Task: estimate the HSE06@PBE result for a two-dimensional crystal of γ-indium sulphide (3-layer).
Answer: electron affinity 5.83 eV

Task: estimate the r²SCAN+D3(BJ)-ATM result for a two-dimensional crystal of GeSSe.
Answer: electron affinity 5.88 eV